Simulation summary

## Ga3Al3P5Sb in P3m1, neutral Ga vacancy (site 1 of 3), 36-atom cell
HSE06 results
remark: doubtful: the run may have ended in a false, metastable or unconverged electronic or spin state
theoretical widest gap near the Fermi level: 0.746 eV

## Sc2Zn2O5 in P-3m1, #164, V_Zn[0], calculated in a cell of 36 atoms
DD-RSH-CAM results
theoretical widest gap near the Fermi level: 3.249 eV
net spin moment of the cell: 2 μB
largest spin moment on one atom: 0.547 μB

## In3Ga4P6As in Cm, #8, V_P[0] (site 6 of 6), calculated in a cell of 28 atoms
HSE06 results
theoretical widest gap near the Fermi level: 0.804 eV
theoretical gap between filled and empty levels: 0.000 eV

## Cu2Te2O5Cl2 in P-4, #81, F_Cl, 1 of 8 replaced
HSE06 results
remark: not the ground state
theoretical widest gap near the Fermi level: 3.103 eV
theoretical gap between filled and empty levels: 3.103 eV
net spin moment of the cell: 8 μB
largest spin moment on one atom: 0.772 μB

## Hg3STe2 in C2, #5, Se_S, doped with 25% selenium
HSE06 results
theoretical widest gap near the Fermi level: 1.568 eV
theoretical gap between filled and empty levels: 1.568 eV

## ordered AlP0.875As0.125 in Amm2, #38
v2-sregTM results
theoretical widest gap near the Fermi level: 1.589 eV
theoretical gap between filled and empty levels: 1.589 eV

## HgZn3S3Se in P3m1, Ag substituting for Hg (next to 4 S), 12.5% Ag
HSE06 results
remark: doubtful
theoretical widest gap near the Fermi level: 1.240 eV
net spin moment of the cell: 0.000 μB
largest spin moment on one atom: 0.000 μB

## YScO3 in Pnma, #62
r2SCANh results
theoretical widest gap near the Fermi level: 6.039 eV
theoretical gap between filled and empty levels: 6.039 eV
expt.: YScO3 (amorphous): band gap = 6.0 eV (film)

## KLaTi2O6 in Amm2, #38, S_O (site 3 of 3), 1 of 24 replaced
r²SCAN results
theoretical widest gap near the Fermi level: 2.413 eV
theoretical gap between filled and empty levels: 2.413 eV

## BeZnSe2 in Pna2_1, #33
HSE06 results
theoretical widest gap near the Fermi level: 3.602 eV
theoretical gap between filled and empty levels: 3.602 eV

## Cd4HgZnTe6 in Cm, #8, V_Te[0] (site 4 of 6), calculated in a cell of 36 atoms
HSE06 results
theoretical widest gap near the Fermi level: 1.396 eV
theoretical gap between filled and empty levels: 1.396 eV

## CdZnTe2 in R3m, under -3% of biaxial strain in the (0001) plane ({111} on the underlying cubic axes)
vdW-DF-C09 results
theoretical widest gap near the Fermi level: 0.780 eV
theoretical gap between filled and empty levels: 0.780 eV

## Cu2CdSiS4 in Pmn2_1, #31, Zn_Cd, 1 of 4 replaced
r2SCAN+D3(BJ) results
theoretical widest gap near the Fermi level: 1.599 eV
theoretical gap between filled and empty levels: 1.599 eV
expt.: undoped Cu2CdSiS4 (wurtz-stannite, Pmn21): band gap = 2.45 eV (300 K, indirect)

## TiRuO3 in R-3, #148
HSE06 results
theoretical widest gap near the Fermi level: 1.625 eV
theoretical gap between filled and empty levels: 1.625 eV

## BaAl2Se2Te2 in Cccm, Br substituting for Se, 1 in 8
HSE06 results
theoretical widest gap near the Fermi level: 2.443 eV
theoretical gap between filled and empty levels: 0.000 eV

## kesterite-type Cu2ZnSnS4, Ni_Sn, 1 of 5 replaced
HSE06 results
theoretical widest gap near the Fermi level: 0.571 eV
theoretical gap between filled and empty levels: 0.000 eV
net spin moment of the cell: 2 μB
largest spin moment on one atom: 1.581 μB